Calculations on CH$_{3}$CH$_{2}$I(ads) → CH$_{3}$CHI(ads) + H(ads) on the Pt(111) surface with rev-vdW-DF2 (remark: not checked against measurements) yield a reaction energy at infinite separation of the adsorbed species of -0.26 eV.

Calculations on the fragmentation of adsorbed Al(CH$_{2}$CHCH$_{2}$)I$_{2}$ into AlI$_{2}$ and CH$_{2}$CHCH$_{2}$ adspecies on Al-terminated NiAl(100) with RPBE//rev-vdW-DF2 (remark: this method puts whole depositions too far uphill; an adsorbate has partly split) yield a reaction energy at infinite separation of the adsorbed species of -0.35 eV.

Calculations on AlBr$_{2}$I* → AlBrI* + Br* on the Al-terminated D0₂₃ ZrAl$_{3}$(110) surface with r2SCAN+rVV10//rev-vdW-DF2 (remark: this method puts whole depositions too far uphill) yield a reaction energy at infinite separation of the adsorbed species of -0.11 eV.

Calculations on the reaction Si-O + HCl → Si-Cl + H-O of one molecule with one Si-O bond in amorphous Al2SiO5 (at one 1.6 Å bond picked for a low transition state, with the attacked Si bonded to 4 O, and the leaving O to 1 Si and 1 Al at an angle of 115° to the bond) with rev-vdW-DF2 on r2SCAN+rVV10 geometries (remark: the same calculation in r2SCAN+rVV10 missed its lab check on reaction energies; a learned potential made the glass; other bonds change too; the search is unsure in glasses with a metal; the molecule falls apart with no barrier; the attacked bond doesn't fully break) yield a ΔE$_{rxn}$ (vs. free molecule + empty glass, negative = favourable) of 0.48 eV.

Calculations on H transfer from adsorbed CH$_{3}$CH$_{2}$OH to the surface, leaving adsorbed CH$_{3}$CHOH, on Rh(111) already bearing 1.9 MeCp ligands per square nanometer (supercell area of 1.57 nm²) with rev-vdW-DF2 (remark: not checked against measurements) yield a reaction energy at infinite separation of the adsorbed species of -0.09 eV.

With optB88-vdW//rev-vdW-DF2, we obtain for HN(CH$_{3}$)$_{2}$* dissociation to N(CH$_{3}$)$_{2}$* + H* on the Ti$_{5}$Si$_{3}$(0001) surface exposing both Si and Ti (remark: not checked against measurements; the program warned about an electronic state) a reaction energy at infinite separation of the adsorbed species of -1.54 eV.

Calculations on the reaction SiMe3(NMe2) → SiMe3* + NMe2* (dissociative adsorption) on clean Ti(0001) (1.19 nm² supercell) with r2SCAN+rVV10 (remark: not checked against measurements; r2SCAN+rVV10's magnetism here may be an artefact) yield an overall reaction energy, from the separated reactants to the product of -1.83 eV and an energy of reaction from isolated reactants to product, at the best site identified of -1.92 eV.

With RPBE//rev-vdW-DF2, we obtain for the fragmentation of adsorbed SiICH$_{3}$ into CH$_{3}$ and SiI adspecies on Si-terminated Mo$_{5}$Si$_{3}$(110) (remark: not checked against measurements) a reaction energy at infinite separation of the adsorbed species of 0.34 eV.

Calculations on HMe-amd* → Me-amd* + H* on the Co/Si-terminated CoSi$_{2}$(110) surface (HMe-amd: N,N'-dimethylacetamidine, Me-amd: N,N'-dimethylacetamidinate) with RPBE//rev-vdW-DF2 (remark: not checked against measurements) yield a reaction energy at infinite separation of the adsorbed species of -0.32 eV.

Calculations on the reaction Si-O + CH3OH → Si-OCH3 + H-O of one molecule with one Si-O bond in BPSG (Si$_{28}$B$_{6}$P$_{4}$O$_{75}$ model, Si:B:P = 14:3:2) (single site chosen for low TS energy, bond length: 1.66 Å, attacked Si coordination: 4 O, leaving O coordination: 1 P + 1 Si, bond angle at that O: 123°) with rev-vdW-DF2 on r2SCAN+rVV10 geometries (remark: the same calculation in r2SCAN+rVV10 missed its lab check on reaction energies; the glass is a bond-switching model; other bonds change too; includes a lasting rearrangement of the glass) yield a ΔE$_{rxn}$ (vs. free molecule + empty glass, negative = favourable) of -0.51 eV.

Calculations on the reaction Si-H + HCl → Si-Cl + H2 of one molecule with one Si-H bond in hydrogenated a-SiCN containing 21 atom % H (Si$_{46}$N$_{32}$C$_{26}$H$_{28}$ supercell) (attack at a single representative 1.5 Å bond, on a four-coordinate Si with H at 1.50 Å and C at 1.82, 1.84 and 1.88 Å, departing H bound to 1 Si) with PBE0-D3(BJ) on r2SCAN+rVV10 geometries (remark: the same calculation in r2SCAN+rVV10 missed its lab check on reaction energies; the glass is a bond-switching model; this glass's gap and easiest reactions may be those of defects) yield a reaction energy (relative to the gas-phase molecule and pristine glass, by-product in the gas phase, negative if exothermic) of -0.74 eV.

Calculations on CH$_{3}$CH* dissociation to CH$_{3}$C* + H* on the RuAl(110) surface exposing both Al and Ru with optB88-vdW//rev-vdW-DF2 (remark: not checked against measurements) yield a reaction energy at infinite separation of the adsorbed species of -0.81 eV.